Computed values

interstitial C near the nitrided SiO2/4H-SiC(11-20) interface, in a-SiO2 0.1 Å from interface 2, nearest neighbours 1 H + 1 N + 1 Si when q = +2, 1 O + 2 Si when q = -2
functional: HISS
remark: one site in one model; one charge is only metastable; includes a wider rearrangement of the stack; its rebonding leaves an atom further out short of a bond; the defect moves or rebonds away from this site; not converged with the cell's size; the same calculation in HSE06 missed its lab check
Et − Ev (0/-2), 4H-SiC: 4.01 eV